At the PBE0-D3(BJ)//ωB97X-D3(BJ) level, gaseous TiMeF2 (name: difluoro(methyl)titanium) (remark: not checked against measurements) shows a vertical ionization energy of 8.78 eV, an adiabatic ionization energy of 8.33 eV and a vertical electron affinity of 0.58 eV. According to PBEsol ΔSCF on r2SCAN+rVV10 geometries, a Sn atom (bonded to 4 N, and to 2 O of the surface) of intact adsorbed Sn(NMe2)4 on p(2×1)-O/Mo(110) (0.5 ML, threefold hollow) (adsorption density 0.89 nm⁻²) (remark: its lab check passed, but had no case like this; its calibration, in a metal, may not carry over) has a core-level Sn 3d5/2 binding energy (from the Fermi level, calibrated to one measured line) of 485.95 eV. According to HSE06 on r2SCAN geometries, an O atom (bonded to 1 In and 2 Zn; to 2 In and 2 Zn without the defect; 2.89 Å from the defect) at interstitial H (charge -1; as a hydroxyl; nearest metals Ga at 2.5 Å, In at 2.6 Å, Zn at 2.8 Å, In at 3.0 Å and In at 3.1 Å) in reduced-density amorphous InGaZnO4 (ρ = 5.24 g cm⁻³) (remark: such values missed their lab check; a learned potential made the glass; metals trap two of the electrons, and in HSE06 such forms are almost never as stable as charge +1; the sign means little, as η is near 1) has a quadrupole coupling C_Q of ¹⁷O of 5.13 MHz. At the DFT-r2SCAN level, a complex of substitutional Ga and substitutional Al (Ga_Si–Al_Si) in diamond cubic silicon in Fd-3m (energetically preferred configuration in each charge state) shows a transition level above valence band (0/-1) of 0.25 eV, a pressure coefficient of the transition level's height above the valence band (0/-1) of -7 meV/GPa and a pressure coefficient of the transition level's depth below the conduction band (0/-1) of -11 meV/GPa. At the harmonic transition-state theory on r2SCAN+rVV10//rev-vdW-DF2 level, the reaction cyclo[C(CHCH)CHCHCHCHCH]* → cyclo[C(CHC)CHCHCHCHCH]* + H* on Ru(10-15) (remark: the same calculation in rev-vdW-DF2 missed its lab check on barriers) shows a log10 of the forward rate constant in s⁻¹ (200 °C) of 10.4, a log10 of the forward rate constant in s⁻¹ (300 °C) of 11.0, a log10 of the forward rate constant in s⁻¹ (400 °C) of 11.4 and a log10 of the backward rate constant in s⁻¹ (300 °C, per site at unit coverages) of 5.0. According to DFT-HSE06, a Ti interstitial (Ti_i) in hexagonal gallium nitride (charge +1, spin 3/2, about C3v symmetry, nucleus: Ga with 4 N at 1.95 to 1.96 Å, 3.8 Å from the atom with the most spin, mean of 3 alike) (remark: the ground state is unsure; the isotropic part lacks core polarization) has an isotropic ⁶⁹Ga hyperfine coupling a of 17.9 MHz and an axial ⁶⁹Ga hyperfine coupling b (A∥ = a + 2b) of 0.68 MHz. According to RPBE//rev-vdW-DF2, the elementary step MoO(NH)Cl2* → MoOCl2* + NH* on the Mo/N termination of β-Mo2N(001) has an activation barrier from the adsorbed reactant of 1.48 eV. According to r2SCAN+rVV10//rev-vdW-DF2, Co(CH2CHCH2)* dissociation to Co(CH2CHCH)* and H* on the Co/Si-terminated CoSi(100) surface with 15.4 preadsorbed Si atoms per nm² (surface cell area 1.17 nm²) (remark: this method puts whole depositions too far uphill; the surface itself rearranges; the layer rearranges into a higher form than its reference, and a lower one may exist; the slab's lower magnetic state isn't used) has a reaction energy (each species adsorbed separately) of -0.18 eV.